With r²SCAN, we obtain for orthorhombic Ca$_{3}$In$_{2}$O$_{6}$ in No. 26 (remark: no self-trapped carrier was found) a self-trapping energy E$_{ST}$ for electrons of 0.00 eV.
With the study of a defect in DD-RSH-CAM (with r2SCAN+rVV10's lattice and size correction), we obtain for interstitial C in cristobalite-like GeSe2 in I-42d a donor level below the CBM (DD-RSH-CAM) of 2.23 eV, a DD-RSH-CAM acceptor transition level of the defect relative to the valence band maximum of 2.27 eV and a min(E$_{T}$ − E$_{V}$, E$_{C}$ − E$_{T}$) for the deepest defect level in DD-RSH-CAM of 0.77 eV.
With r2SCANh, we obtain for cubic HfSi$_{26}$C$_{27}$ in No. 216 an E$_{form}$ of -0.28 eV per atom.
Calculations on L12 FePd3 in Pm-3m (double counting: fixed, kelvin: 600) with r2SCAN+DMFT at 600 K with a fixed double counting yield a DMFT magnetic-ion character of the band-edge states (lesser of the two edge values, 0 if there is no gap or a broad band defines it) of 0.00 %.
Calculations on TbTa2Os2 in I4/mmm with PBEsol yield a shear modulus of elasticity of 48 GPa and an elastic modulus (E) of 132 GPa.
With r²SCAN, we obtain for tetragonal Mn$_{2}$Pd$_{9}$Tl in No. 123 a bulk modulus of 156 GPa.
Calculations on Zn2InPN4 in Pc with r2SCAN+rVV10 yield a calculated minimum direct band gap of 2.06 eV.
With r²SCAN, we obtain for triclinic tetrasodium silicate (Na$_{4}$SiO$_{4}$) in No. 2 a bulk modulus of 65 GPa.
Calculations on orthorhombic BaLa$_{2}$MgO$_{5}$ in No. 71 with DD-RSH-CAM with spin-orbit coupling yield a calculated DD-RSH-CAM minimum direct gap minus fundamental gap of 0.21 eV.
Calculations on CaEu2Zn in P4/mmm with r2SCAN+rVV10 yield a calculated electronic band gap of 0.00 eV.
Calculations on trigonal PbNi$_{2}$F$_{6}$ in No. 162 with r2SCAN+U (remark: the magnetic order is undecided) yield a largest local moment of 1.75 μB, a magnetisation μ$_{0M}$ of 0.00 T and an energy of the lowest non-ferromagnetic order relative to the ferromagnetic state of 0.0 meV per magnetic atom.
Calculations on BaSnS3 in Pnma with r2SCAN+rVV10 yield a bulk modulus of 56 GPa.
With r²SCAN, we obtain for monoclinic Sr$_{8}$V$_{6}$O$_{19}$ in No. 12 a D$_{calc}$ of 5.25 g/cm³, a decomposition energy (negative if stable) of 12 meV atom⁻¹, a cohesive energy of the solid of 5.91 eV per atom and a density of states at the Fermi energy of 0.24 per eV per atom.
With r²SCAN, we obtain for the (100) surface of Mg15BeTe8S8 in C2 a specific surface energy of 0.61 J/m².
With r2SCAN+rVV10, we obtain for monoclinic BaSn$_{2}$O$_{2}$(OH)$_{2}$ in No. 11 a net magnetic moment μ of 0.00 μB/atom.
With r2SCAN+U+rVV10, we obtain for trigonal Ni$_{3}$Ge$_{2}$O$_{5}$(OH)$_{4}$ in No. 157 a barrier height for layer gliding of 4.65 meV/Å².